| crystal | case | theory | remark | result |
|---|---|---|---|---|
| HexSH adsorbed on Mo(110), with half a layer of O in threefold hollows (2×1) | coverage 0.89 per nm², intact | vdW-DF2 | at best metastable, as a reacted form is lower in r2SCAN+rVV10 | shortest bond from adsorbate S to surface Mo 2.75 Å |
| thiophene adsorbed on bare β-Mo2N(001) | coverage 0.69 per nm², intact | r²SCAN+rVV10 | the surface is metastable, as it has a lower form | shortest bond from adsorbate S to surface Mo 2.52 Å; shortest bond from adsorbate C to surface Mo 2.24 Å; largest change in S-C bond length on adsorption 0.141 Å; largest change in C-C bond length on adsorption 0.114 Å; largest change in C-H bond length on adsorption 0.013 Å |